| compound | space group | theory | calculated bandgap energy [eV] |
|---|---|---|---|
| Li2C2O4 | P21/c | DFT-HSE06 | 5.24 |
| Sr2Be(CN)2 | I4/mmm | DFT-r2SCAN | 0.00 |